Calculations on Si9C (R3m, rhombohedral) with PET-MAD-S 1.6 (machine-learned potential) yield a compression modulus of 99 GPa.
With DFT (r2SCAN), we obtain for the (100) surface of PtCu5 (C2/m, monoclinic) (film 5.2 angstroms in thickness) an average DOS within approximately ±0.2 eV of the Fermi level of 0.399 states/eV per atom.
Calculations on ZrSc3InGa (P3m1, trigonal) with DFT-PBE yield an atomic volume of 21.7 Å³ per atom.
Experimentally, GaF3 (R-3c) has a band gap of 9.8 eV. Calculations on GaF3 (R-3c, rhombohedral) with hybrid DFT (HSE06) yield a calculated VBM–CBM gap of 6.89 eV.
With PET-OMAD-S (machine-learned potential), we obtain for the (001) surface of rocksalt RbCl (film 6.5 angstroms in thickness) a γ_surf of 0.11 J m-2.
Calculations on a substitutional Zn impurity at the Ag site (ZnAg) (6-fold site) in Ag2PbO2 (C2/c, monoclinic) (x_Zn = 25%) with DFT-PBE yield an a-axis lattice constant of 8.728 angstrom, a b of 9.196 angstrom, a lattice parameter c of 6.255 angstrom, a mean dopant–neighbour distance over the 2 closest atoms of 1.885 angstrom and a change in cell volume per atom of -1.345 %.
With DFT-PBE, we obtain for neutral antisite Y on the Sc sublattice (YSc) in YScIn2N4 (R-3m, rhombohedral) (supercell of 32 atoms) a calculated largest gap near E_F of 1.761 eV and a calculated energy separation between the highest filled and lowest empty states of 1.761 eV.
With r2SCAN+rVV10, we obtain for a substitutional Pb impurity at the In site (PbIn) in AlIn (P4/mmm, tetragonal) (1 out of 16) (remark: doubtful) a substitutional energy of 0.32 eV.
Calculations on the (010) surface of PtPdSi2 (Pmc21) (6.0 Å film) with DFT-PBE yield a vacuum work function of 4.78 eV.
Calculations on InGa2AlP4 (Cm, monoclinic) with DFT (r2SCAN) yield an a-axis lattice constant of 14.62 angstrom, a b of 3.925 angstrom, a lattice parameter c of 6.797 angstrom, a crystal density of 3.893 g/cm3, a mean nearest-neighbour (NN) spacing of 2.383 angstrom and an interaxial angle β in the conventional cell of 117.6 deg.
Calculations on In2Ga3AlP6 (Cm, monoclinic) with RPBE yield a calculated largest gap near E_F of 1.029 eV and a calculated energy separation between the highest filled and lowest empty states of 1.029 eV.
With WC, we obtain for the (11-20) surface of CuYOS (R3m) (9.5 Å film) a CBM depth below vacuum of 2.52 eV.